Calculated properties

| Crystal | Symmetry | Case | Method | Remark | Result |
|---|---|---|---|---|---|
| Ga4B2P5Sb | P3m1 | - | PBEsol | - | density of states within about 0.4 eV of the Fermi level 0.131 states/eV per atom |
| cubic Ga$_{3}$ZnAu$_{2}$ | Pn$\bar{3}$m, cubic | - | WC | doubtful | density of states within about 0.4 eV of the Fermi level 0.348 states/eV per atom |
| Mn3FeRu12 | Im-3m | - | r²SCAN | doubtful | density of states within about 0.4 eV of the Fermi level 0.906 states/eV per atom; spin polarisation near the Fermi level 0.19 %; largest spin moment on one atom 2.921 μB |
| tetragonal CuPt$_{12}$Re$_{3}$ | P4/mmm, tetragonal | - | rev-vdW-DF2 | - | density of states within about 0.4 eV of the Fermi level 1.163 states/eV per atom |
| orthorhombic Pb$_{2}$Ta | Fddd, orthorhombic | - | OFR2 | - | density of states within about 0.4 eV of the Fermi level 0.543 states/eV per atom |
| trigonal ZrPt$_{3}$TeSe$_{7}$ | P3m1, trigonal | uniaxially strained by +3% along [11$\bar{2}$0] | GFN1-xTB (tight binding) | - | density of states within about 0.4 eV of the Fermi level 0.568 states/eV per atom |
| ZrNbMn2 | I41/amd | no spin | r²SCAN | - | density of states within about 0.4 eV of the Fermi level 0.815 states/eV per atom |
| rhombohedral Hf$_{3}$Si$_{4}$C$_{2}$Ge$_{5}$ | R3m, rhombohedral | - | rSCAN | - | density of states within about 0.4 eV of the Fermi level 0.419 states/eV per atom |
| gamma-Ti$_{3}$O$_{5}$ | - | +4.5% shear deformation between [010] and [100] | MS-PBEl | doubtful: the average over energy may be far from the value at the Fermi level itself, and can even change the other way | density of states within about 0.4 eV of the Fermi level 0.633 states/eV per atom |
| tetragonal GaSc$_{5}$P$_{6}$ | P4/mmm, tetragonal | - | rev-vdW-DF2 | - | density of states within about 0.4 eV of the Fermi level 0.238 states/eV per atom |
| Sn3Si5C6Ge2 | P3m1 | +1.6% biaxial strain in the (0001) plane | r²SCAN | - | density of states within about 0.4 eV of the Fermi level 0.100 states/eV per atom |
| Au3LuAs2 | C2/m, no. 12 | - | r²SCAN | - | density of states within about 0.4 eV of the Fermi level 0.197 states/eV per atom |
| Ga3Al5N7P | P3m1 | - | TM | - | density of states within about 0.4 eV of the Fermi level 0.062 states/eV per atom |
| Cr2Pd3Pt3 | Fmmm | spins ferromagnetic | LDA | - | density of states within about 0.4 eV of the Fermi level 1.162 states/eV per atom; spin polarisation near the Fermi level 56.34 %; largest spin moment on one atom 2.567 μB |
| tetragonal Mn$_{3}$P | I$\bar{4}$, tetragonal | uniaxially strained by +0.8% along [001] | PBEsol | - | density of states within about 0.4 eV of the Fermi level 1.170 states/eV per atom; spin polarisation near the Fermi level -2.43 %; largest spin moment on one atom 0.755 μB; energy relative to the unstrained cell 0.812 meV/atom; uniaxial stress, positive in tension 2.632 GPa |
| orthorhombic AuFe$_{8}$ | Immm, orthorhombic | ferromagnetic | PBEsol | - | density of states within about 0.4 eV of the Fermi level 0.915 states/eV per atom; spin polarisation near the Fermi level -13.33 %; largest spin moment on one atom 2.481 μB |